DFT results

r2SCAN-D4//ωB97X-D3(BJ) gives the product complex of the gas-phase protolysis Ir(EtCp)(cod) + N2H4 → Ir(NH2NH)(cod) + EtCpH (singlet; EtCpH: 1-ethylcyclopentadiene, cod: 1,5-cyclooctadiene) (remark: not checked against measurements) an enthalpy at 298 K relative to the separated reactants of 36.4 kJ/mol.

ωB97M-V//ωB97X-D3(BJ) predicts that the post-reaction complex for the gas-phase ligand metathesis TaF<sub>5</sub> + SiH<sub>2</sub>Cl<sub>2</sub> → TaClF<sub>4</sub> + SiH<sub>2</sub>ClF (S = 0) (remark: not checked against measurements) has an enthalpy at 298 K relative to the separated reactants of -49.6 kJ/mol.

r2SCAN-D4//ωB97X-D3(BJ) predicts that the reactant-complex minimum on the gas-phase potential energy surface for the protolysis WF6 + (CH3)2NNH2 → W(CH3N(CH3)NH)F5 + HF (singlet spin state) (remark: not checked against measurements) has an enthalpy at 298 K relative to the separated reactants of -54.1 kJ/mol.

PW6B95-D3(BJ)//ωB97X-D3(BJ) predicts that an intermediate of the gas-phase ligand exchange InCp + AlCl3 → InCl + AlCpCl2 (singlet, with both the reactant and the product bonds) (remark: not checked against measurements) has an enthalpy at 298 K relative to the separated reactants of -90.0 kJ/mol.

r2SCAN-D4//ωB97X-D3(BJ) predicts that the reactant complex of the gas-phase reaction Hf(MeCp)2(CH3)2 + HOSiH2OSiH2OH → Hf(OSiH2OSiH2OH)(MeCp)(CH3)2 + MeCpH (singlet; path: direct proton transfer from the second OH; second reactant: a molecular model of a pair of neighbouring silanols; surface modeled: silica; MeCpH: 1-methylcyclopentadiene) (remark: not checked against measurements) has an enthalpy at 298 K relative to the separated reactants of -29.8 kJ/mol.

PBE0-D3(BJ)//ωB97X-D3(BJ) predicts that the reactant complex of the gas-phase reaction Si(CH3)3(NHSi(CH3)3) + C6H5OH → Si(CH3)3(OC6H5) + Si(CH3)3(NH2) (singlet; second reactant: a molecular model of a phenolic hydroxyl; surface modeled: an oxidised carbon mask, or a resist) (remark: not checked against measurements) has an enthalpy at 298 K relative to the separated reactants of -35.1 kJ/mol.

PW6B95-D3(BJ)//ωB97X-D3(BJ) predicts that the reactant complex of the gas-phase abstraction Al(CH3CH(CH3)O)(CH3)2 + CH3 → Al(CH3CH(CH3)O)(CH2)(CH3) + CH4 (multiplicity = 2) (remark: not checked against measurements) has an enthalpy at 298 K relative to the separated reactants of -28.2 kJ/mol.

PW6B95-D3(BJ)//ωB97X-D3(BJ) gives the reactant complex of the gas-phase oxidative addition Ru(CH3)Cp(CO) + HI → RuH(CH3)CpI(CO) (singlet) (remark: not checked against measurements) an enthalpy at 298 K relative to the separated reactants of -71.2 kJ/mol.

r2SCAN-D4//ωB97X-D3(BJ) gives an intermediate of the gas-phase reaction Hf(CH3O)3Cp + Si(NH2)4 → Hf(CH3O)3(NH2) + Si(NH2)3(cyclo[CHCHCHCHCH]) (singlet, with both the old and the new bonds; second reactant: a molecular model of an amino group; surface modeled: silicon nitride) (remark: not checked against measurements) an enthalpy at 298 K relative to the separated reactants of 61.9 kJ/mol.

PW6B95-D3(BJ)//ωB97X-D3(BJ) predicts that the reactant adduct in the vapor-phase ligand-exchange step IrCl(CO)<sub>3</sub> + AlH<sub>3</sub> → IrH(CO)<sub>3</sub> + AlH<sub>2</sub>Cl (S = 0) (remark: not checked against measurements) has an enthalpy at 298 K relative to the separated reactants of -49.0 kJ/mol.

PW6B95-D3(BJ)//ωB97X-D3(BJ) gives the reactant complex of the gas-phase oxygen transfer RhCl(PF3) + N2O → RhOCl(PF3) + N2 (triplet multiplicity) (remark: not checked against measurements) an enthalpy at 298 K relative to the separated reactants of -23.4 kJ/mol.

PW6B95-D3(BJ)//ωB97X-D3(BJ) predicts that the reactant adduct in the vapor-phase ligand-exchange step SiH(CH3)3 + AlCl3 → SiHCl(CH3)2 + Al(CH3)Cl2 (singlet spin state) (remark: not checked against measurements) has an enthalpy at 298 K relative to the separated reactants of -62.9 kJ/mol.

PW6B95-D3(BJ)//ωB97X-D3(BJ) gives the product complex of the gas-phase ligand exchange WF6 + Al(CH3)2Cl → WClF5 + Al(CH3)2F (singlet) (remark: not checked against measurements) an enthalpy at 298 K relative to the separated reactants of -45.8 kJ/mol.

PW6B95-D3(BJ)//ωB97X-D3(BJ) gives the gas-phase adduct of AlF<sub>3</sub> with CH<sub>3</sub>OH preceding protonolysis to Al(CH<sub>3</sub>O)F<sub>2</sub> and HF (S = 0) (remark: not checked against measurements) an enthalpy at 298 K relative to the separated reactants of -138.7 kJ/mol.

ωB97M-V//ωB97X-D3(BJ) gives the reactant complex of the gas-phase reaction Al(CH3)3 + HOSiH2OSiH2OH → Al(OSiH2OSiH2OH)(CH3)2 + CH4 (singlet; path: proton relay through the neighboring OH; second reactant: a molecular model of a pair of neighbouring silanols; surface modeled: silica) (remark: not checked against measurements) an enthalpy at 298 K relative to the separated reactants of -78.7 kJ/mol.

r2SCAN-D4//ωB97X-D3(BJ) predicts that the post-reaction complex for the gas-phase ligand metathesis AlH(CH<sub>3</sub>)<sub>2</sub> + SiCl<sub>4</sub> → AlH(CH<sub>3</sub>)Cl + SiCl<sub>3</sub>CH<sub>3</sub> (S = 0) (remark: not checked against measurements) has an enthalpy at 298 K relative to the separated reactants of -131.8 kJ/mol.

PBE0-D3(BJ)//ωB97X-D3(BJ) gives the product complex of the gas-phase reaction Zr(N(CH3)2)4 + Si(NH2)4 → Zr(NHSi(NH2)3)(N(CH3)2)3 + HN(CH3)2 (singlet; second reactant: a molecular model of an amino group; surface modeled: silicon nitride) (remark: not checked against measurements) an enthalpy at 298 K relative to the separated reactants of -88.8 kJ/mol.

ωB97M-V//ωB97X-D3(BJ) gives an intermediate in the oxidative addition reaction W(CO)<sub>5</sub> + CH<sub>4</sub> → WH(CH<sub>3</sub>)(CO)<sub>5</sub> in the gas phase (S = 0, old bonds retained and new bonds formed, not on the reaction path) (remark: not checked against measurements) an enthalpy at 298 K relative to the separated reactants of -40.1 kJ/mol.

r2SCAN-D4//ωB97X-D3(BJ) predicts that the reactant complex of the gas-phase abstraction TaF5 + CH3 → TaF4 + CH3F (doublet) (remark: not checked against measurements; strong spin-orbit coupling is left out) has an enthalpy at 298 K relative to the separated reactants of -26.5 kJ/mol.

PBE0-D3(BJ)//ωB97X-D3(BJ) gives the product complex of the gas-phase ligand exchange WOCl4 + AlH(CH3)2 → WH(O)Cl3 + Al(CH3)2Cl (singlet) (remark: not checked against measurements) an enthalpy at 298 K relative to the separated reactants of -162.7 kJ/mol.

r2SCAN-D4//ωB97X-D3(BJ) gives the reactant-complex minimum on the gas-phase potential energy surface for the oxidative addition PtCl2(CO) + HCl → PtHCl3(CO) (singlet spin state) (remark: not checked against measurements) an enthalpy at 298 K relative to the separated reactants of -80.5 kJ/mol.

r2SCAN-D4//ωB97X-D3(BJ) predicts that an intermediate of the gas-phase insertion HfCl4 + SiF2 → Hf(SiClF2)Cl3 (singlet, with both the old and the new bonds) (remark: not checked against measurements) has an enthalpy at 298 K relative to the separated reactants of -50.2 kJ/mol.

ωB97M-V//ωB97X-D3(BJ) predicts that the product complex (PC) for CoCl<sub>2</sub> + HI → CoClI + HCl (protolysis, gas phase) (spin multiplicity 4) (remark: not checked against measurements) has an enthalpy at 298 K relative to the separated reactants of -46.3 kJ/mol.

PBE0-D3(BJ)//ωB97X-D3(BJ) predicts that the reactant complex of the gas-phase abstraction TiF4 + SiH3 → TiF3 + SiH3F (doublet) (remark: not checked against measurements) has an enthalpy at 298 K relative to the separated reactants of -8.0 kJ/mol.

ωB97M-V//ωB97X-D3(BJ) gives the reactant complex of the gas-phase abstraction Ru(chd)(CO)3 + CH3 → Ru(cyclo[CH2CHCHCHCHCH])(CO)3 + CH4 (doublet; chd: 1,3-cyclohexadiene) (remark: not checked against measurements) an enthalpy at 298 K relative to the separated reactants of -3.0 kJ/mol.

PW6B95-D3(BJ)//ωB97X-D3(BJ) (ωB97X-V for some structures) predicts that the reactant complex of the gas-phase reaction Ru(C6H6) + Si(OH)3(Si(OH)3) → Ru(Si(OH)3)2(C6H6) (triplet; second reactant: a molecular model of an oxygen vacancy, which is an Si-Si bond; surface modeled: silica) (remark: not checked against measurements) has an enthalpy at 298 K relative to the separated reactants of -78.6 kJ/mol.

PW6B95-D3(BJ)//ωB97X-D3(BJ) predicts that the reactant-complex minimum on the gas-phase potential energy surface for the protolysis TaF<sub>5</sub> + CH<sub>3</sub>CH(CH<sub>3</sub>)OH → Ta(CH<sub>3</sub>CH(CH<sub>3</sub>)O)F<sub>4</sub> + HF (S = 0) (remark: not checked against measurements) has an enthalpy at 298 K relative to the separated reactants of -110.8 kJ/mol.

r2SCAN-D4//ωB97X-D3(BJ) gives the product complex of the gas-phase reaction Al(CH3CH(CH3)O)(CH3)2 + Si(OCH3)(OSiH3)3 → Al(CH3CH(CH3)O)(CH3O)(CH3) + Si(CH3)(OSiH3)3 (singlet; second reactant: a molecular model of a methoxy group; surface modeled: silica) (remark: not checked against measurements) an enthalpy at 298 K relative to the separated reactants of -131.8 kJ/mol.

PBE0-D3(BJ)//ωB97X-D3(BJ) predicts that the product complex of the gas-phase ligand exchange Ni(tmeda)Cl2 + AlH3 → NiH(tmeda)Cl + AlH2Cl (triplet; tmeda: tetramethylethylenediamine) (remark: not checked against measurements) has an enthalpy at 298 K relative to the separated reactants of -153.1 kJ/mol.

PW6B95-D3(BJ)//ωB97X-D3(BJ) gives the reactant complex of the gas-phase ligand exchange NiCp2 + AlH3 → NiHCp + AlH2Cp (triplet multiplicity) (remark: not checked against measurements) an enthalpy at 298 K relative to the separated reactants of -23.2 kJ/mol.

ωB97M-V//ωB97X-D3(BJ) (ωB97X-V for some structures) predicts that the product complex of the gas-phase ligand exchange MoOF4 + AlCl3 → MoOClF3 + AlCl2F (singlet) (remark: not checked against measurements) has an enthalpy at 298 K relative to the separated reactants of -131.6 kJ/mol.

PBE0-D3(BJ)//ωB97X-D3(BJ) predicts that the MoOBr<sub>2</sub>···Si(O)(OSiH<sub>3</sub>)<sub>3</sub> product complex formed from MoO<sub>2</sub>Br<sub>2</sub> and Si(OSiH<sub>3</sub>)<sub>3</sub> in the gas phase (doublet; second reactant: a molecular model of an E′ centre, which is a threefold Si with an unpaired electron; surface modeled: silica) (remark: not checked against measurements) has an enthalpy at 298 K relative to the separated reactants of -319.3 kJ/mol.